Computed values

LAK on r2SCAN geometries predicts that an O atom (bonded to 2 In and 1 Ga; 3.34 Å from the defect) at interstitial H (charge -1; as a hydroxyl; nearest metals Zn at 2.3 Å, In at 2.6 Å, Zn at 2.9 Å, In at 2.9 Å and Ga at 2.9 Å) in InGaZnO₄ (amorphous, low density, 5.53 g/cm³) (remark: such values missed their lab check; a learned potential made the glass; metals trap two of the electrons, and in HSE06 such forms are almost never as stable as charge +1) has a C_Q(¹⁷O) of 4.58 MHz.